Simulation summary

Within rev-vdW-DF2, an ordered monolayer of the phosphonic acid C18H39O3P (R-PO(OH)2 → RPO3* + H2, R = octadecyl) on bare Cu(111) substrate (remark: not checked against measurements; a small difference, which magnifies errors; at one density or more, includes a rearrangement of the surface) is found to have a reaction energy per added molecule (on going from 4.55 to 5.21 per nm², negative if favourable) of 0.0 eV.